monoclinic HfO2 [P21/c], Ba on Hf's site next to interstitial H by HSE (remark: shallow levels aren't counted) => lowest stable charge -3 e